DFT results

At the DFT-PBEsol level, the hcp Ru(0001) / 4 atomic planes of Mo2N (fcc metal with ordered N in half of its octahedral holes)(001) / hcp Ru(0001) junction (stack listed bottom to top, 17:6:17 surface unit cells, maximum strain 2.3%, twist between close-packed rows of successive crystals 4° then 4°) (remark: the same calculation in r2SCAN missed its lab check; an idealized interface) shows a work of adhesion W$_{ad}$ of the interface between Mo$_{2}$N and the top Ru layer of 3.73 J/m2.